DFT results

[PBE] CdMnO2 [C2/m], neutral cadmium-on-manganese antisite, 32-atom host supercell: net spin moment of the cell = 4.979 μB, largest spin moment on one atom = 4.342 μB
[MACE-MPA-0 (machine-learned potential)] TaNbO5 [P2_1/m], (010) facet, 3.9 Å slab: surface energy = 0.55 J/m2